orthorhombic Hf0.5Zr0.5O2(100) on amorphous SiO2, Si atom (bonded to 4 O at 1.53 to 1.78 Å; 2.6 Å from the defect's centre; 3.3 Å into the amorphous SiO2 from the interface) at an O vacancy (charge +2; 3.0 Å into the amorphous SiO2 from the interface) in a stack / HSE06 ΔSCF (remark: atoms' shifts narrowly missed their lab check; one small model of the interface; the alloy is an ordered stand-in; the frozen core made Si's shifts 12% too large in test molecules) / core-level Si 2p binding-energy shift (relative to the same atom without the defect) 2.02 eV
amorphous Ga-Zn mixed oxide with a molar Ga-to-Zn ratio of 2:1, Ga atom (neighbours O at 1.82, 1.83, 1.84 and 2.05 Å; nearest metal Ga at 3.01 Å; 2.62 Å from the defect) at an O vacancy (charge +2; the missing O was bonded to 2 Ga and 1 Zn; nearest metals Zn at 1.8 Å, Ga at 2.1 Å, Ga at 2.6 Å, Zn at 3.0 Å and Ga at 3.3 Å) / r2SCAN (remark: such values missed their lab check; a learned potential made the glass) / quadrupole coupling C_Q of ⁷¹Ga 27.2 MHz / field-gradient asymmetry η 0.24
amorphous Ga-Zn mixed oxide with a molar Ga-to-Zn ratio of 5:1, O atom (bonded to 3 Ga; 3.44 Å from the defect) at an O vacancy (charge +2; the missing O was bonded to 2 Ga and 1 Zn; nearest metals Ga at 1.8 Å, Zn at 2.4 Å, Ga at 2.5 Å, Ga at 3.2 Å and Ga at 3.5 Å) / HSE06 on r2SCAN geometries (remark: such values missed their lab check; a learned potential made the glass) / quadrupole coupling C_Q of ¹⁷O 5.00 MHz
ZrHfO4 (Pc), gallium–vacancy complex (Ga_{Hf}–V_{O}), O site, 2 Hf + 1 Zr neighbours at a mean 2.11 Å, net moment 1 μB at charge 0 and 0 μB at charge -1 / r2SCAN (remark: one charge is never the lowest (negative U); such energies were too low in their lab check) / vertical emission energy if radiative (electron capture at charge 0) 0.42 eV / vertical photoionization energy (electron release from charge -1) 3.50 eV
amorphous In-Ga-Zn-O (In:Ga:Zn = 2:1:2), O atom (bonded to 2 Ga and 1 Zn at 1.80 to 2.00 Å), quenched sample no. 6, free of defects / r2SCAN with semicore states (remark: such values missed their lab check; a learned potential made the glass) / quadrupole coupling C_Q of ¹⁷O 6.81 MHz
hydroxyl-terminated MgO(111) (bridging OH, 13.1 nm⁻²), band of the antisymmetric Mg-O stretch of O bonded to Hf and three Mg (one mode per cell) at the reacting site after the step O-H* + Hf(NMe2)4 → O-Hf(NMe2)3* + HNMe2, 0.9 nm² per periodic cell / PBEsol (remark: not checked against measurements; the product may have lower forms; less sure, as it couples to atoms that were held; rough, from few k-points) / infrared intensity (per cell, summed over both in-plane directions) 110 km/mol
amorphous Ga2O3, O atom (bonded to 3 Ga; 2.89 Å from the defect) at an O vacancy holding one H (charge +1; as H on metal; the missing O was bonded to 3 Ga; nearest metals Ga at 1.9 Å, Ga at 2.2 Å, Ga at 2.2 Å, Ga at 3.2 Å and Ga at 3.4 Å) / HSE06 on r2SCAN geometries (remark: such values missed their lab check; a learned potential made the glass) / quadrupole coupling C_Q of ¹⁷O 5.82 MHz
Cl on O's site in amorphous In-Ga-Zn oxide (In:Ga:Zn = 1:4:1), at an O site originally bonded to Ga at 1.83 Å, Ga at 1.92 Å, Ga at 2.15 Å / HISS (remark: a learned potential made the glass; not checked against measurements; one site in one model) / Fermi level, counted upwards from the conduction band minimum, at which the ion takes two electrons and parts into a neutral O vacancy and a distant ion (charge +1) 0.02 eV